Calculated properties

1. monoclinic Sr₂BaNbO₆ (space group C2/m): rev-vdW-DF2 density of states within about 0.2 eV of the Fermi level 1.020 states/eV per atom
2. rhombohedral Pt₂AgCu₃Al₂ (space group R3m): SG4 density of states within about 0.2 eV of the Fermi level 0.292 states/eV per atom
3. orthorhombic In₃Se (space group Imm2): LDA (remark: doubtful: it relaxed to a cell whose proportions differ from the given one's by over 8%) density of states within about 0.2 eV of the Fermi level 0.332 states/eV per atom, mean Fermi velocity 8.941 10⁵ m/s
4. rhombohedral AlBi₂Se₄ (space group R3̄m), constrained to the InBi₂Se₄ lattice: r2SCAN density of states within about 0.2 eV of the Fermi level 0.538 states/eV per atom
5. SrCuMnGe2 (space group I-4m2): LDA density of states within about 0.2 eV of the Fermi level 0.593 states/eV per atom, spin polarisation near the Fermi level -3.71 %, shear modulus (Hill average) 49.52 GPa, Young's modulus (Hill average) 123.9 GPa, elastic constant C11 155.9 GPa, elastic constant C12 30.59 GPa
6. rhombohedral Sc₂SiO (space group R3̄m): r2SCAN density of states within about 0.2 eV of the Fermi level 0.490 states/eV per atom, mean Fermi velocity 4.325 10⁵ m/s
7. PtCo2PdNi4 (space group Pmmm): PBEsol density of states within about 0.2 eV of the Fermi level 1.443 states/eV per atom, spin polarisation near the Fermi level -76.13 %, largest spin moment on one atom 1.776 μB, magnetocrystalline anisotropy (positive for an easy axis) 0.074 meV/atom, magnetocrystalline anisotropy per volume (positive for an easy axis) 1.020 MJ/m³, orbital moment of the most magnetic element 0.105 μB
8. orthorhombic Zr₂As₂Te (space group Immm): M11-L density of states within about 0.2 eV of the Fermi level 0.068 states/eV per atom
9. tetragonal Sr₂CdPBi (space group P4/mmm): PBEsol density of states within about 0.2 eV of the Fermi level 0.247 states/eV per atom
10. orthorhombic CrIrTe (space group Cmcm), at p = 4 GPa: vdW-DF3-opt1 density of states within about 0.2 eV of the Fermi level 0.418 states/eV per atom
11. tetragonal Al₂TeS (space group P4/mmm): WC density of states within about 0.2 eV of the Fermi level 0.344 states/eV per atom, mean Fermi velocity 8.620 10⁵ m/s
12. hexagonal CuCo₇ (space group P6̄m2): BEEF-vdW density of states within about 0.2 eV of the Fermi level 0.751 states/eV per atom, spin polarisation near the Fermi level -61.12 %, largest spin moment on one atom 1.651 μB
13. rhombohedral RuMoN₂ (space group R3̄m), constrained to the TiMoN₂ lattice: PBEsol density of states within about 0.2 eV of the Fermi level 0.919 states/eV per atom, mean Fermi velocity 3.323 10⁵ m/s
14. trigonal CsMnVCl₆ (space group P312): v2-sregTM density of states within about 0.2 eV of the Fermi level 0.639 states/eV per atom, spin polarisation near the Fermi level 100 %, largest spin moment on one atom 4.380 μB
15. trigonal PtNiCu₂Al₆ (space group P3m1), -0.5% (0001) biaxial strain: TM density of states within about 0.2 eV of the Fermi level 0.199 states/eV per atom
16. monoclinic ScNiTiSi₂ (space group C2/m): vdW-DF2 density of states within about 0.2 eV of the Fermi level 0.557 states/eV per atom